{"formula": "TlScSe2", "sg": "R-3m", "xc": "r2SCAN", "bulk modulus B0 [GPa]": 48}
{"formula": "CuCoRhMo", "sg": "F-43m", "xc": "r2SCAN", "remark": "not the ground state", "bulk modulus B0 [GPa]": 226}
{"formula": "MnGa2Al6", "sg": "P-62m", "xc": "PET-OMat-S (machine-learned potential)", "bulk modulus B0 [GPa]": 85}
{"formula": "Co2AgSi4", "sg": "R-3m", "xc": "PBEsol", "bulk modulus B0 [GPa]": 138}
{"formula": "NaLiGeTeO6", "sg": "R3", "xc": "SevenNet-l3i5 (machine-learned potential)", "bulk modulus B0 [GPa]": 56}
{"formula": "MnPdIrFe", "sg": "I-4m2", "xc": "PET-OMat-S (machine-learned potential)", "bulk modulus B0 [GPa]": 101}
{"formula": "Zn4CoMn5", "sg": "P4/mmm", "xc": "r2SCAN", "bulk modulus B0 [GPa]": 102}
{"formula": "PtWTiSi3", "sg": "Amm2", "xc": "PET-OMat-S (machine-learned potential)", "bulk modulus B0 [GPa]": 158}
{"formula": "HfMoS2Te2", "sg": "P-6m2", "xc": "r2SCAN+rVV10", "bulk modulus B0 [GPa]": 41}
{"formula": "Ni3CuAl2", "sg": "P3m1", "xc": "MACE-MPA-0 (machine-learned potential)", "bulk modulus B0 [GPa]": 143}
{"formula": "Al5Ga3P6Sb2", "sg": "Cm", "xc": "PET-OMAD-S (machine-learned potential)", "bulk modulus B0 [GPa]": 70}
{"formula": "IrIn2", "sg": "Fm-3m", "xc": "MACE-MPA-0 (machine-learned potential)", "bulk modulus B0 [GPa]": 95}